Simulation summary

TiIrGe in P-6m2 / LDA (VWN) (remark: doubtful: it includes the strain energy of another functional's geometry) / structural energy difference relative to the Pnma form 3.37 meV atom⁻¹
HfSi (hafnium monosilicide) in F$\bar{4}$3m / HSE (remark: doubtful: it includes the strain energy of another functional's geometry) / structural energy difference relative to the Pnma form 1411 meV atom⁻¹
CsPbBr3 in I4/mcm / SevenNet-0 (machine-learned potential) / structural energy difference relative to the Pnma form 7.81 meV atom⁻¹
MoCoSi in P4/nmm / DFT-LDA (remark: doubtful: it includes the strain energy of another functional's geometry) / structural energy difference relative to the Pnma form 81.31 meV atom⁻¹
ZrAuSn in P$\bar{6}$m2 / SCAN+rVV10 (remark: doubtful: it includes the strain energy of another functional's geometry) / structural energy difference relative to the Pnma form 23.32 meV atom⁻¹
LuFeSi in Cmcm / mBEEF (remark: doubtful: the cells may be in different spin or electronic states, so their differences needn't come from the stated change) / structural energy difference relative to the Pnma form -47.27 meV atom⁻¹
PbCl2-type stannous chloride, initial structure: P21/c / LAK (remark: doubtful: it includes the strain energy of another functional's geometry) / structural energy difference relative to the Pnma form 0.11 meV atom⁻¹
HfPtGe in P-62m / PET-MAD-S 1.6 (machine-learned potential) / structural energy difference relative to the Pnma form 42.45 meV atom⁻¹